Simulation summary

crystal & space group & case & functional & mean-field Néel temperature T_N from energy mapping [K] & Weiss constant from a fit to ordered spin states [K] & spin-wave bandwidth (total-energy mapping method) [meV] & magnon velocity from energy mapping [km s⁻¹] & measured \\
\hline
MnSnO3 & R3c & transition: Néel & r2SCAN fit to orders & 117 & -144 & 12 & 4.3 & MnSnO3 (corundum, R-3c): Curie-Weiss temperature -190 K (powder, high-pressure phase, fit above 50 K) \\